DFT results

## BaMgBiF (No. 129)
DFT-r2SCAN results
electron effective mass: 0.34 electron masses

## InGa₂Te₂Se (No. 8), 2D sheet, 1-layer
TASK results
electron effective mass: 0.44 electron masses

## Mg2Al2Se3Te2 (P-3m1)
HISS results
electron effective mass: 0.31 electron masses

## Cs₂CaCl₂I₂ (No. 139)
GAM results
electron effective mass: 0.35 electron masses

## Cd₂Zn₄S₂TeSe₃ (No. 8)
DFT-r2SCAN results
electron effective mass: 0.13 electron masses

## Sb₂OSSe (No. 12)
rev-vdW-DF2 results
electron effective mass: 0.27 electron masses

## ordered AgGaS₀.₅Se₁.₅ (No. 5)
BEEF-vdW results
electron effective mass: 0.10 electron masses

## ordered SnS₁.₅Se₀.₅ (No. 2), 2D sheet, 1-layer
rVV10 results
electron effective mass: 0.37 electron masses

## Mg6SSe5 (C2/m)
DFT-PBEsol results
remark: doubtful
electron effective mass: 0.29 electron masses

## YScTa₂Ir₄P₄ (No. 6)
DFT-PBEsol results
electron effective mass: 0.23 electron masses

## MgGa₂GeN₄ (No. 121)
vdW-DF-cx results
electron effective mass: 0.20 electron masses

## Ba6Au3AsP2 (Immm)
SOGGA11 results
remark: doubtful
electron effective mass: 0.15 electron masses